DFT results

Calculations on CaCo4O4Sr (space group I422, no. 97) with DFT (r2SCAN) yield a net magnetization of 0.8 Bohr magnetons per atom.

With DFT (r2SCAN), we obtain for CrF6K (space group R-3, no. 148) (spins 120° spiral) a net magnetization of 0.0 Bohr magnetons per atom.